Simulation summary

Within B3LYP-D4/C-PCM with no outer waters, [SiF₃(OH)₃]²⁻(aq) (singlet with an octahedral ligand arrangement) is found to have a smallest bond length between Si and F of 1.741 Å, a largest silicon–fluorine bond distance of 1.762 Å, a minimum Si–OH bond distance of 1.767 Å and a length of the longest silicon–hydroxide bond of 1.782 Å.